First-principles data

r2SCAN+rVV10 gives the band of the O-H stretch of hydrogen-bonded OH bonded to Si (the higher in wavenumber of 2 such; one mode per cell) at the reacting site after the step O-H* + SiMe2(NMe2)2 → O-SiMe(NMe2)2* + CH4 on hydroxylated α-cristobalite SiO<sub>2</sub>(101) (single silanols, 4.9 OH/nm²) (supercell cross-section 1.6 nm²) (remark: such values missed their lab check in r2SCAN+rVV10; the product may have lower forms; rough for a hydrogen-bonded group) an anharmonic frequency (Morse estimate) of 3377 cm⁻¹.